r2SCAN run on La3AlVS7 (lanthanum aluminum vanadium sulfide) (P63, #173) finished: rms displacement along one axis at 298 K (La) = 0.092 Å, rms displacement along one axis at 298 K (Al) = 0.091 Å, rms displacement along one axis at 298 K (V) = 0.083 Å, rms displacement along one axis at 298 K (S) = 0.093 Å
r2SCAN run on Y3ScS6 (R-3) finished: rms displacement along one axis at 298 K (Y) = 0.091 Å, rms displacement along one axis at 298 K (Sc) = 0.092 Å, rms displacement along one axis at 298 K (S) = 0.097 Å
r2SCAN+U run on MgFeRhO4 (magnesium iron rhodium oxide) (P4122, #91) finished: rms displacement along one axis at 298 K (Mg) = 0.073 Å, rms displacement along one axis at 298 K (Fe) = 0.071 Å, rms displacement along one axis at 298 K (Rh) = 0.056 Å, rms displacement along one axis at 298 K (O) = 0.072 Å
r2SCAN+rVV10 run on SrCa2P2 (strontium calcium phosphide) (P-3m1, #164) finished: rms displacement along one axis at 298 K (Sr) = 0.108 Å, rms displacement along one axis at 298 K (Ca) = 0.104 Å, rms displacement along one axis at 298 K (P) = 0.100 Å
r2SCAN+U run on MnCrF4 (manganese chromium fluoride) (P21/c, #14) finished: rms displacement along one axis at 298 K (Mn) = 0.096 Å, rms displacement along one axis at 298 K (Cr) = 0.097 Å, rms displacement along one axis at 298 K (F) = 0.128 Å
r2SCAN+U run on NiFeO(PO4) (Pnma, #62) finished: rms displacement along one axis at 298 K (Ni) = 0.069 Å, rms displacement along one axis at 298 K (Fe) = 0.070 Å, rms displacement along one axis at 298 K (P) = 0.064 Å, rms displacement along one axis at 298 K (O) = 0.086 Å
r2SCAN run on ordered Ga0.25Al0.75N (Pmn21, #31) finished: rms displacement along one axis at 298 K (Ga) = 0.056 Å, rms displacement along one axis at 298 K (Al) = 0.056 Å, rms displacement along one axis at 298 K (N) = 0.059 Å
r2SCAN+rVV10 run on MnAsSe4 (C2/m) finished: rms displacement along one axis at 298 K (Mn) = 0.104 Å, rms displacement along one axis at 298 K (As) = 0.114 Å, rms displacement along one axis at 298 K (Se) = 0.113 Å
r2SCAN run on ZrO2 (Pnma) finished: rms displacement along one axis at 298 K (Zr) = 0.058 Å, rms displacement along one axis at 298 K (O) = 0.072 Å
r2SCAN+U run on NiGeTeO6 (P-31c) finished: rms displacement along one axis at 298 K (Ni) = 0.069 Å, rms displacement along one axis at 298 K (Ge) = 0.058 Å, rms displacement along one axis at 298 K (Te) = 0.053 Å, rms displacement along one axis at 298 K (O) = 0.069 Å
r2SCAN run on distorted inverse spinel LiCuVO4 finished: rms displacement along one axis at 298 K (Li) = 0.127 Å, rms displacement along one axis at 298 K (Cu) = 0.080 Å, rms displacement along one axis at 298 K (V) = 0.070 Å, rms displacement along one axis at 298 K (O) = 0.087 Å
r2SCAN run on Rb2Se2O7 (C2/c, #15) finished: rms displacement along one axis at 298 K (Rb) = 0.162 Å, rms displacement along one axis at 298 K (Se) = 0.136 Å, rms displacement along one axis at 298 K (O) = 0.185 Å
r2SCAN run on BaCuSF (P4/nmm, #129) finished: rms displacement along one axis at 298 K (Ba) = 0.092 Å, rms displacement along one axis at 298 K (Cu) = 0.157 Å, rms displacement along one axis at 298 K (S) = 0.103 Å, rms displacement along one axis at 298 K (F) = 0.107 Å
r2SCAN run on AgCrHfS4 (silver chromium hafnium sulfide) (Cm, #8) finished: rms displacement along one axis at 298 K (Ag) = 0.209 Å, rms displacement along one axis at 298 K (Cr) = 0.086 Å, rms displacement along one axis at 298 K (Hf) = 0.096 Å, rms displacement along one axis at 298 K (S) = 0.091 Å
r2SCAN+U run on TaV2O6 (Amm2) finished: rms displacement along one axis at 298 K (Ta) = 0.060 Å, rms displacement along one axis at 298 K (V) = 0.060 Å, rms displacement along one axis at 298 K (O) = 0.071 Å
r2SCAN+rVV10 run on Ga2SnTe (gallium tin telluride) (I-42d, #122) finished: rms displacement along one axis at 298 K (Ga) = 0.122 Å, rms displacement along one axis at 298 K (Sn) = 0.115 Å, rms displacement along one axis at 298 K (Te) = 0.108 Å
r2SCAN+rVV10 run on WMoSe3S (P-6m2, #187) finished: rms displacement along one axis at 298 K (W) = 0.064 Å, rms displacement along one axis at 298 K (Mo) = 0.065 Å, rms displacement along one axis at 298 K (Se) = 0.072 Å, rms displacement along one axis at 298 K (S) = 0.073 Å
r2SCAN run on YCuS2 (yttrium copper sulfide) (Pnma, #62) finished: rms displacement along one axis at 298 K (Y) = 0.092 Å, rms displacement along one axis at 298 K (Cu) = 0.133 Å, rms displacement along one axis at 298 K (S) = 0.094 Å
r2SCAN run on MgGeP2 (I-42d) finished: rms displacement along one axis at 298 K (Mg) = 0.108 Å, rms displacement along one axis at 298 K (Ge) = 0.086 Å, rms displacement along one axis at 298 K (P) = 0.092 Å
r2SCAN run on Sr2CaO3 (strontium calcium oxide) (Fddd, #70) finished: rms displacement along one axis at 298 K (Sr) = 0.074 Å, rms displacement along one axis at 298 K (Ca) = 0.079 Å, rms displacement along one axis at 298 K (O) = 0.085 Å
r2SCAN+rVV10 run on CoV2S6 (C2/m) finished: rms displacement along one axis at 298 K (Co) = 0.100 Å, rms displacement along one axis at 298 K (V) = 0.080 Å, rms displacement along one axis at 298 K (S) = 0.090 Å
r2SCAN run on V3S4 (vanadium sulfide) (C2/m, #12) finished: rms displacement along one axis at 298 K (V) = 0.074 Å, rms displacement along one axis at 298 K (S) = 0.073 Å
r2SCAN+rVV10 run on ordered Mg0.5Hg0.5Se (P-4m2, #115) finished: rms displacement along one axis at 298 K (Mg) = 0.145 Å, rms displacement along one axis at 298 K (Hg) = 0.195 Å, rms displacement along one axis at 298 K (Se) = 0.144 Å
r2SCAN run on ErBi2O4Cl (P4/mmm, #123) finished: rms displacement along one axis at 298 K (Er) = 0.075 Å, rms displacement along one axis at 298 K (Bi) = 0.074 Å, rms displacement along one axis at 298 K (O) = 0.083 Å, rms displacement along one axis at 298 K (Cl) = 0.129 Å
r2SCAN+U run on Ca3Ge3Mo2O12 (Ia-3d, #230) finished: rms displacement along one axis at 298 K (Ca) = 0.080 Å, rms displacement along one axis at 298 K (Ge) = 0.062 Å, rms displacement along one axis at 298 K (Mo) = 0.059 Å, rms displacement along one axis at 298 K (O) = 0.079 Å
r2SCAN run on intermetallic La5Ni6In11 (Cmmm, #65) finished: rms displacement along one axis at 298 K (La) = 0.091 Å, rms displacement along one axis at 298 K (Ni) = 0.100 Å, rms displacement along one axis at 298 K (In) = 0.092 Å
r2SCAN+rVV10 run on Ag3Cr(NH3)6(CN)6·2H2O (P-1) finished: rms displacement along one axis at 298 K (Ag) = 0.208 Å, rms displacement along one axis at 298 K (Cr) = 0.135 Å, rms displacement along one axis at 298 K (C) = 0.184 Å, rms displacement along one axis at 298 K (O) = 0.194 Å, rms displacement along one axis at 298 K (N) = 0.186 Å, rms displacement along one axis at 298 K (H) = 0.250 Å
r2SCAN run on Tl2SrO4 (thallium strontium oxide) (Pnma, #62) finished: rms displacement along one axis at 298 K (Tl) = 0.077 Å, rms displacement along one axis at 298 K (Sr) = 0.084 Å, rms displacement along one axis at 298 K (O) = 0.093 Å
r2SCAN+rVV10 run on Ba2GeSb4S10 (P42/mbc) finished: rms displacement along one axis at 298 K (Ba) = 0.125 Å, rms displacement along one axis at 298 K (Ge) = 0.107 Å, rms displacement along one axis at 298 K (Sb) = 0.123 Å, rms displacement along one axis at 298 K (S) = 0.124 Å
r2SCAN run on B11 TiAg finished: rms displacement along one axis at 298 K (Ti) = 0.072 Å, rms displacement along one axis at 298 K (Ag) = 0.088 Å
r2SCAN run on Ba3MgSb2O9 (P63/mmc, #194) finished: rms displacement along one axis at 298 K (Ba) = 0.085 Å, rms displacement along one axis at 298 K (Mg) = 0.074 Å, rms displacement along one axis at 298 K (Sb) = 0.059 Å, rms displacement along one axis at 298 K (O) = 0.093 Å
r2SCAN+U run on Ba3NiIr2O9 (barium nickel iridium oxide) (P63/mmc, #194) finished: rms displacement along one axis at 298 K (Ba) = 0.087 Å, rms displacement along one axis at 298 K (Ni) = 0.071 Å, rms displacement along one axis at 298 K (Ir) = 0.062 Å, rms displacement along one axis at 298 K (O) = 0.096 Å